Calculated properties

Crystal; Case; Functional; Remark; Result
reduced-density amorphous InGaZnO4 (ρ = 5.53 g cm⁻³); "Zn atom (bonded to 4 O; 2.56 Å from the defect) at an O vacancy holding two H (charge 0; as two H on metals; the missing O was bonded to 1 Ga and 2 Zn; nearest metals Zn at 1.7 Å, Ga at 2.2 Å, Zn at 2.6 Å, Zn at 3.3 Å and Ga at 3.7 Å)"; r²SCAN; "such values missed their lab check; a learned potential made the glass; includes a lasting rearrangement of the glass"; "nuclear quadrupole coupling constant C_Q of ⁶⁷Zn -30.6 MHz; EFG asymmetry parameter η 0.40"
α-quartz silica; substitutional N impurity at the O site paired with a substitutional Ge impurity at the Si site, charge +1, spin 1, about C1 symmetry, nucleus: Ge with 3 O at 1.70 to 1.71 Å and 1 N at 1.90 Å, part of the defect, 1.9 Å from the atom with the most spin; PBEsol on HSE06 geometries; the isotropic part lacks core polarization; "isotropic hyperfine coupling A_iso of the ⁷³Ge nucleus 9.51 MHz; ⁷³Ge axial hyperfine parameter b (defined by A∥ = a + 2b) 0.35 MHz"
pristine Ru(0001); "reaction Hf(MeCp)2Me(OMe) → C14H19HfO* + H* (by C-H scission; Hf(MeCp)2Me(OMe) = methoxo(methyl)bis(methylcyclopentadienyl)hafnium) at a full inhibitor layer of pyridine (bound by pyridine → pyridine*; 2.5 per nm²), less one molecule per cell,, 1.57 nm² cell"; r²SCAN+rVV10; an unconfirmed saddle; "r‡(C–H) for the reacting atoms 1.45 Å; r‡(H–Ru) for the reacting atoms 1.67 Å; r‡(C–Ru) for the reacting atoms 2.55 Å"
SiO2/4H-SiC(11-20) interface; "C atom (bonded to 1 H at 1.10 Å and 3 Si at 1.83 to 1.86 Å; 0.8 Å into the 4H-SiC from the interface) in a stack"; r²SCAN ΔSCF on HSE06 geometries; "atoms' shifts narrowly missed their lab check; one small model of the interface"; C 1s core-electron binding energy shift (ΔCEBE), with the 4H-SiC interior average set to zero 0.03 eV
interstitial N at the coincidence interface of tetragonal WSi2(110) with Ti-terminated TiN(111); one solute atom per 0.71 nm², matched at 4:9 surface cells, rotated by 0.2°, TiN strained by 1.2% and 0.4%; r²SCAN; "not checked against measurements; an idealized interface, with no sites tried inside the TiN"; segregation energy at the most stable site, relative to an interstitial site in bulk WSi2 (negative = favourable) -3.96 eV
CCCCO(ads) → CCC(ads) + CO(ads) on Mo(110); -; optB88-vdW//rev-vdW-DF2; not checked against measurements; reaction energy for separately adsorbed reactants and products -0.47 eV
the aqueous reaction HOOCCOOH + Sn(OH)3(OGa(OH)2(H2O)) → Sn(OH)3(OC(O)(C(O)(OH))) + Ga(OH)3(H2O); undissociated molecules at 1 mol/L in pure water, no explicit solvent; DLPNO-CCSD(T)/CBS//B3LYP-D4 plus ωB97M-V/SMD solvation; checked against only a few measurements; change in Gibbs energy on reaction at 25 °C -1.9 kJ/mol
H–Ge(100)-2×1 (two H per dimer, one on each Ge); ordered monolayer of the alkyne C14H26 (Ge-H* + R-C≡CH → Ge-CH=CHR*, R = dodecyl), 3.13 molecules per nm², 1 per cell; r²SCAN+rVV10 on rev-vdW-DF2 geometries; "this kind of calculation missed its lab check; such changes were mostly too negative"; ΔWF upon coating (vacuum-level offset, band bending not included) -0.78 eV
W(110) with 8.0 F per nm² on its terrace; etch step *WOF + *F → WOF2(g) (the W is an adatom, and takes F from the terrace), 1.13 nm² cell; RPBE//r²SCAN+rVV10; "not checked against measurements; other bonds change too; the product is barely a minimum"; surface reaction energy before product desorption 0.91 eV
Ga-doped monoclinic Hf0.5Zr0.5O2 (P21/c) with Ga on 6.25% of cation sites and charge-compensating vacancies on 1.56% of O sites; clamped to the polar phase's (001) plane at +3% biaxial strain, in its own lowest orientation, one quasi-random Hf15Zr15Ga2O63 cell; LDA; not checked against measurements; "shortest axis of the pseudocubic unit cell 5.041 Å; median of the three pseudocubic lattice parameters 5.135 Å; largest pseudocubic lattice parameter 5.341 Å"
gas-phase protolysis Si(CH3)3(N(CH3)2) + CH3OH → Si(CH3)2(N(CH3)2)(OCH3) + CH4; -; transition-state theory with Eckart tunneling on ωB97M-V//ωB97X-D3(BJ); this method missed its lab check on rates; "log₁₀ of the rate coefficient in cm³ molecule⁻¹ s⁻¹ at 100 °C in the high-pressure limit -39.7; log₁₀ of the rate coefficient in cm³ molecule⁻¹ s⁻¹ at 200 °C in the high-pressure limit -34.6; log₁₀ of the rate coefficient in cm³ molecule⁻¹ s⁻¹ at 300 °C in the high-pressure limit -31.2; log₁₀ of the rate coefficient in cm³ molecule⁻¹ s⁻¹ at 400 °C in the high-pressure limit -28.7"
isolated neutral V–V diatomic system; lowest electronic state found; scalar-relativistic r²SCAN; -; "highest occupied orbital eigenvalue ε_H at 1.1 Å -2.62 eV; highest occupied orbital eigenvalue ε_H at 1.2 Å -2.13 eV; highest occupied orbital eigenvalue ε_H at 1.3 Å -3.18 eV; highest occupied orbital eigenvalue ε_H at 1.4 Å -3.37 eV; highest occupied orbital eigenvalue ε_H at 1.5 Å -3.25 eV; highest occupied orbital eigenvalue ε_H at 1.6 Å -3.21 eV"